Simulation summary

Crystal  Case  Functional  Remark  Result
(101) surface of α-cristobalite SiO2 with a single-silanol density of 4.9 nm⁻²  C atom (in C8H17N2Ni; bonded to 3 H and C; 3.1 Å above the adsorbate-free surface's top heavy atom; one of 4 alike) of the adsorbed product of the step O-H* + Ni(iPr-amd)2 → O-Ni(iPr-amd)* + HiPr-amd (iPr-amd = N,N'-diisopropylacetamidinato), adsorbate coverage of 0.61 per nm²  r2SCAN on r2SCAN+rVV10 geometries  the product may have lower forms  ground-state Bader charge of C -0.03 e; Bader charge on C in the core-hole state, including the charge of the hole -1.08 e; core-hole-induced increase in the adsorbate's Bader electron count (overestimates CT) 0.09; difference between the highest and lowest initial-state C 1s shifts of like atoms 0.82 eV
fluorinated monoclinic HfO2(001) with 7.6 × 10¹⁴ bridging F atoms/cm²  C atom (in C4F5; bonded to 2 C, and to O of the surface) of reacted hexafluorobutadiene (split into C4F5 (on Hf and O) and F (on Hf)), adsorbate coverage of 0.95 per nm²  r2SCAN on r2SCAN+rVV10 geometries  one of several forms of this termination; the surface is metastable, as it has a lower form; other products may be lower  ground-state Bader charge of C 0.84 e; Bader charge on C in the core-hole state, including the charge of the hole -0.61 e; core-hole-induced increase in the adsorbate's Bader electron count (overestimates CT) 0.62
clean (100)-oriented MgO surface  C atom (bonded to O and Co; one of 2 alike) of intact adsorbed CoCp(CO)2, adsorbate coverage of 0.71 per nm²  r2SCAN on r2SCAN+rVV10 geometries  -  ground-state Bader charge of C 0.96 e
fully NH-covered TiN(111), with NH on the N sites that continue the bulk lattice  C atom (in C2H5Zn; bonded to 2 H, C and Zn) of the adsorbed product of the step N-H* + ZnEt2 → N-ZnEt* + C2H6, adsorbate coverage of 1.08 per nm²  r2SCAN on r2SCAN+rVV10 geometries  an idealized termination; the product may have lower forms  ground-state Bader charge of C -0.30 e
germanium (100) surface (2×1) whose dimers each carry one hydrogen atom and one OH group, with all the groups on the same side of the row  C atom (in C2H5; bonded to 3 H and C) of reacted ZnEt2 (split into C2H6OZn (with OH from the slab, on O) and C2H5 (on Ge)), adsorbate coverage of 0.78 per nm²  r2SCAN on r2SCAN+rVV10 geometries  other products may be lower  ground-state Bader charge of C 0.00 e; Bader charge on C in the core-hole state, including the charge of the hole -1.13 e; core-hole-induced increase in the adsorbate's Bader electron count (overestimates CT) 0.26
non-passivated (11-20) surface of 4H-SiC  C atom (bonded to H and 2 C, and to Si of the surface; one of 2 alike) of intact adsorbed aniline, adsorbate coverage of 0.93 per nm²  r2SCAN on r2SCAN+rVV10 geometries  -  ground-state Bader charge of C -0.63 e; Bader charge on C in the core-hole state, including the charge of the hole -1.34 e; core-hole-induced increase in the adsorbate's Bader electron count (overestimates CT) 0.41; difference between the highest and lowest initial-state C 1s shifts of like atoms 0.10 eV
unfunctionalized (10-10) face of ZnO in the wurtzite structure  C atom (in C9H17N2Zr; bonded to 3 H and N; one of 4 alike) of the adsorbed product of the step ZrCp(NMe2)3 → Zr(C5H5)(NMe2)2* + NMe2*, adsorbate coverage of 0.75 per nm²  r2SCAN on r2SCAN+rVV10 geometries  the product may have lower forms  ground-state Bader charge of C 0.32 e; Bader charge on C in the core-hole state, including the charge of the hole -0.76 e; core-hole-induced increase in the adsorbate's Bader electron count (overestimates CT) 0.19; difference between the highest and lowest initial-state C 1s shifts of like atoms 0.22 eV
Si(100)-(2×1):Br with Br–Si–Si–Br dimers  C atom (in CH3; bonded to 3 H, and to Si of the surface) of reacted GaMe3 (split into C2H6BrGa (with Br from the slab, with no bond to the surface) and CH3 (on Si)), adsorbate coverage of 0.85 per nm²  r2SCAN on r2SCAN+rVV10 geometries  other products may be lower  ground-state Bader charge of C -0.86 e; Bader charge on C in the core-hole state, including the charge of the hole -1.44 e; core-hole-induced increase in the adsorbate's Bader electron count (overestimates CT) 0.33